Computed values

- tetragonal PtNi3 in I4/mmm, no spin: LDA (VWN) density of states N(E) averaged over approximately EF ± 0.4 eV 2.065 states/eV per atom
- Sn2SSe, sheet: r2SCAN (remark: doubtful: it relaxed to a cell whose proportions differ from the given one's by over 8%; without LO-TO splitting) highest-frequency Γ mode without LO–TO splitting 285 cm⁻¹
- monoclinic Sn3Bi2Se3Te3 in C2/m: MACE-MPA-0 (machine-learned potential) (remark: without LO-TO splitting) highest-frequency Γ mode without LO–TO splitting 123 cm⁻¹
- trigonal CuGaOSe in P3m1, at 2.5 GPa: r2SCAN unit-cell edge length a 3.602 Å, cell length c 5.874 Å, density 5.744 g/cc, mean NN distance 2.021 Å, distance from selenium to the closest atom in its first coordination shell 2.351 Å, maximum distance from Se to its first-shell neighbors 2.412 Å
- Ti2V2C3 in R3m, -1% biaxial strain in the (0001) plane: r2SCAN computed bandgap 0.0 eV
- Ge3TeSeS4, sheet, on the lattice of Sn3TeSeS4: PBEsol (remark: doubtful) electron effective mass 0.32 m₀
- YSeCl in Pmmn: vdW-DF (remark: doubtful) hole eff. mass (directional harmonic avg.) 0.718 m₀
- monoclinic Mn13Co2 in C2/m, at 7.5 GPa: CHGNet 0.3.0 (machine-learned potential) mean atomic volume 10 Å³/atom